DFT results

A neutral Sn vacancy (VSn) in Cs$_{2}$Sn$_{2}$O$_{3}$ (R$\bar{3}$m, #166) (calculated in a cell of 28 atoms) was studied in HSE06, where its calculated maximum gap around the Fermi energy equals 2.162 eV and its calculated E$_{gap}$ (HOMO-LUMO) equals 0.000 eV.
Within PBEsol, the (001) surface of Mo2As3 (P21/m) (8.6 Å film) is found to have a work function φ of 4.73 eV.
Within PET-OMat-S (machine-learned potential), MnCo$_{3}$Al$_{4}$ (P4/mmm, #123) (remark: without LO-TO splitting) is found to have an ω$_{max}$(Γ) of 390 cm-1.
Within PBEsol+SOC, a (110) slab of LaPt (~13 Å thick) is found to have a density of states within about 0.2 eV of the Fermi energy of 0.543 states/eV per atom.
B substituting for N (next to 6 Nb) in ZrNb3N4 (P-6m2) (1 in 16) was studied in r2SCAN+SOC, where its substitution energy E$_{sub}$ equals 1.88 eV.
A (010) slab of TiW$_{2}$NbO$_{8}$ (Cmm2, #35) (film 6.9 angstroms in thickness) was studied in r2SCAN, where its density of states within about 0.2 eV of the Fermi energy equals 0.451 states/eV per atom.
A (110) slab of Sc$_{2}$NbZn (P4/mmm, #123) (film 6.5 angstroms in thickness) was studied in PBEsol, where its work function φ equals 3.64 eV.
Sr$_{6}$RhGa$_{2}$ (P31m, #157) was studied in BEEF-vdW, where its density of states within about 0.4 eV of the Fermi energy equals 0.765 states/eV per atom.